Simulation summary

tetragonal Pb2B2S5 (space group P41212) / r2SCAN / formation energy per atom -0.60 eV atom⁻¹
tetragonal Ag4Te (space group I4/m) / r2SCAN / bulk resistivity times mean free path along the axis where the product is largest 49.1 ×10⁻¹⁶ Ω m²